Simulation summary

Y₂CSe (P6₃/mmc)
functional: DFT (r2SCAN)
bulk modulus: 104 GPa

Ba2ZnSc(BO3)3 (P-1)
functional: DFT (r2SCAN)
elastic constant (C11): 122 GPa
elastic constant (C12): 66.3 GPa
elastic constant (C13): 46.9 GPa
elastic constant (C22): 143 GPa
elastic constant (C23): 48.9 GPa
elastic constant (C33): 214 GPa

HgScI₃ (C2/m)
functional: r2SCAN+rVV10
nearest neighbours (Sc–I): 2.88 Å
nearest neighbours (Hg–Hg): 3.60 Å

Cu3VTeS3 (R3m)
functional: DFT (r2SCAN)
hole mass (in the ab plane): 0.77 m_e
hole mass (along c): 0.69 m_e

RbCdAsF₆ (P312)
functional: DFT (r2SCAN)
energy above hull: 153 meV/atom
cohesive energy: 3.50 eV/atom
density: 3.74 g/cm³

SrMgGaSn₂ (I4̄m2)
functional: DFT (r2SCAN)
field gradient Vzz (Sn): -18.4 ×10²¹ V/m²
field gradient's asymmetry (Sn): 0.40

Tl3Tm3PaS8 (R-3m)
functional: r2SCAN+rVV10
electron density of states mass: 2.6 m_e
effective density of conduction states at 300 K: 1e+20 per cm³
distance to the next conduction band of its spin: 0.01 eV
hole mass: 35 m_e
hole density of states mass: 13 m_e
effective density of valence states at 300 K: 1.1e+21 per cm³

YSc2Mg6 (P6/mmm)
functional: DFT (r2SCAN)
colour CIELAB (L*): 84
colour CIELAB (a*): 0.00
colour CIELAB (b*): 10
colour CIELAB (C*): 10

V₂Co₃Ga₃ (Immm)
functional: DFT (r2SCAN)
field gradient Vzz (V): -3.46 ×10²¹ V/m²
field gradient's asymmetry (V): 0.76
quadrupole coupling size (V): 4.35 MHz
highest NQR line (V): 0.876 MHz

Sc₄Pt₂CuZn (R3̄m)
functional: DFT (r2SCAN)
resistivity times mean free path along worst axis: 12.3 ×10⁻¹⁶ Ω m²

Ir₃InAl₂ (P4/mmm)
functional: DFT (r2SCAN)
mean Bader charge (Ir): -1.79 e
mean Bader charge (In): 0.82 e
mean Bader charge (Al): 2.28 e

Rb₄SnGeSe₆ (P1)
functional: r2SCAN+rVV10
mean Bader basin volume (Rb): 29.7 Å³
mean Bader basin volume (Sn): 21.6 Å³
mean Bader basin volume (Ge): 16.1 Å³
mean Bader basin volume (Se): 43.0 Å³

Cu2PtS4 (Imma)
functional: DFT (r2SCAN)
unscreened plasma energy of free electrons: 2.18 eV
least unscreened plasma energy over polarisations: 1.62 eV
lowest plasmon: 20.89 eV
sunlight absorbed by an opaque piece: 57 %
daylight through a 10 nm film: 32 %
width of hyperbolic range: 0.00 eV

Ru₂Re(NH₃)₁₀Cl₁₀ (C2/m)
functional: r2SCAN+rVV10
energy above hull: 36 meV/atom
cohesive energy: 3.51 eV/atom
density: 2.63 g/cm³
formation energy with spin-orbit coupling: -0.630 eV/atom

Na₃ScU₂Te₆ (C2/m)
functional: r2SCAN+rVV10
field gradient Vzz (Sc): -0.52 ×10²¹ V/m²
field gradient's asymmetry (Sc): 0.27
quadrupole coupling size (Sc): 2.78 MHz
highest NQR line (Sc): 0.591 MHz

C₂₈H₂₄N₂O₄S₄ (P1̄)
functional: r2SCAN+rVV10 shifted to the HSE06 gap
refractive index at 589 nm (at 48° from b): 1.06
refractive index at 589 nm (at 43° from a): 1.37
refractive index at 589 nm (at 19° from c): 2.08